Simulation summary

Calculations on an antiparallel bilayer of boron phosphide midway between Ab Ba and Ab Cb stacking (sites lettered from the bottom, anions in capitals) with DFT-LDA (remark: not checked against measurements) yield an energy relative to Ab Ba stacking of -20.14 meV per unit cell and a vdW gap d_vdW (atomic plane to atomic plane) of 3.739 Å.